CoPt₄Ni₃Si₄ (Pm, #6) | SevenNet-0 (machine-learned potential) | volume 12.9 Å3/atom
CCl₃F₃Ge (C2/m, #12), +1% axial strain in the [100] direction | r2SCAN+rVV10+SOC | volume 21.1 Å3/atom